First-principles data

crystal; symmetry; theory; result
HfIr3B; Pm-3m; r²SCAN; "shear modulus G 109 GPa; Young's modulus E 289 GPa"
SrGe3Se4; R3m; B3LYP; "ε∞ 6.48; lowest zone-center optical phonon frequency 46 cm⁻¹; highest phonon frequency at Γ with the non-analytical term correction 210 cm⁻¹"